Computed values

decomposition of Si3H8* to SiH3SiH2* + SiH3* on C54-structured TiSi2(111) with Si termination and a precoverage of 10.3 CH3/nm², 1.36 nm² surface supercell
functional: RPBE//rev-vdW-DF2
remark: the layer has a lower arrangement that the search missed; the surface itself rearranges; may include a further rebuilding of the surface; only an estimate, as no saddle converged
saddle-point energy with respect to the gaseous reactant: 3.60 eV

amorphous In-Zn-O with In:Zn = 1:2, O atom (bonded to 1 In and 3 Zn; 3.60 Å from the defect) at an O vacancy with one H 2.6 Å away (charge -1; as H on metal; the missing O was bonded to 2 In and 1 Zn; the metals nearest to the vacant site are Zn at 1.7 Å, In at 1.7 Å, In at 1.9 Å, In at 3.2 Å and Zn at 3.7 Å)
functional: LAK on r²SCAN geometries
remark: such values missed their lab check; a learned potential made the glass; metals trap two of the electrons, and in HSE06 such forms are almost never as stable as charge +1
¹⁷O C_Q: 2.15 MHz

Al(N(CH3)2)Cl* → AlCl* + N(CH3)2* on the Al-terminated Ni2Al3(10-11) surface
functional: r²SCAN+rVV10//rev-vdW-DF2
remark: this method puts whole depositions too far uphill
reaction energy for separately adsorbed reactants and products: -0.10 eV

cleavage of the Si–H bond in Si(SiH3)3-H (Si cluster model) by aqueous OH⁻, 2 extra explicit H2O, [etchant] = 1 M, associative alternative to the lowest pathway found
functional: DLPNO-CCSD(T)/CBS//B3LYP-D4 plus ωB97M-V/SMD solvation
remark: this method missed its lab check
Δ‡G at 25 °C (greatest increase from the reactants or any preceding local minimum): 84.3 kJ/mol